Calculated properties

| crystal | symmetry | theory | remark | ΔE_mix vs. P3m1 AlGaN2 and P3m1 AlInN2 [meV atom⁻¹] |
|---|---|---|---|---|
| Al2InGaN4 | Cm | PBEsol | doubtful: it relaxed to a cell whose proportions differ from the given one's by over 8% | 3.128 |